formula, symmetry, case, method, result
monoclinic CoCu11, "C2/m, No. 12", -, PBEsol, net moment 0.11 μB/atom
monoclinic C8H8N4O2, "P21/c, No. 14", under an applied pressure of 1 GPa, HSE06+D3, calculated smallest direct gap 5.654 eV